DFT results

Task: estimate the HISS result for the N$_\text{O}$ defect in monoclinic hafnia (P2$_1$/c) (O site type: 3 × Hf at mean 2.08 Å, spin polarization 0 μB at q = +5 and 1 μB at q = +4) (remark: it has rearranged away from the named sites; an unsure charge correction; such values missed their lab check).
Answer: vertical emission energy for radiative electron capture at charge state +5 4.13 eV

Task: estimate the DD-r²SCAN result for a nearest-neighbor Au$_\text{Si}$–In$_\text{Si}$ pair in c-silicon (spin-polarized, total moment 1 μB at charge state +1 and 2 μB at charge state 0) (remark: the spin is unsure; such values missed their lab check).
Answer: vertical emission energy for radiative electron capture at charge state +1 0.89 eV, vertical optical ionization energy, electron to the conduction band, initial charge state 0 1.01 eV, vertical emission energy for radiative capture of a hole by the defect in charge state 0 0.14 eV and vertical photoionization energy for hole emission from charge state +1 0.26 eV